First-principles data

With r²SCAN+rVV10, we obtain for alpha-Y2TiO5 a magnetic moment per atom of 0.00 Bohr magnetons per atom. Calculations on Li2CrO3 (C2/m) with r²SCAN+U yield a magnetic moment per atom of 0.00 Bohr magnetons per atom. With Boltzmann equation in PET-MAD, on a structure that the potential relaxed and DFT didn't, we obtain for InRhO3 (R3c) (temperature: 300) a MLIP-BTE fraction of phonon thermal conductivity arising from intermode tunneling at 300 K of 0.83 %, a Γ_4ph/Γ_total of heat-carrying modes (300 K, BTE, ML potential) of 3.2 %, a phonon mean free path at 50% cumulative lattice thermal conductivity at 300 K (BTE, machine-learning potential) of 114.8 nm, a MLIP lattice thermal conductivity in the a direction at 300 K from the phonon BTE of 24.98 W/m·K, a BTE-calculated LTC along the b axis at 300 K using a machine-learning force field (MLFF) of 24.98 W/m·K and a lattice thermal conductivity along the c axis at 300 K (BTE, MLIP) of 23.51 W/m·K. Calculations on GeSi8As7 (P2/m) with r²SCAN yield a calculated density of 3.31 g/cm³, a decomposition energy ΔE_d (compound minus competing phases) of 24 meV per atom and a cohesive energy of 3.92 eV atom⁻¹.